formula & symmetry & functional & remark & surface energy per unit area [J m⁻²] \\
\hline
BaSrNiWO₆(331) & F4̄3m, No. 216 & r2SCAN+U & may be polar & 1.3 \\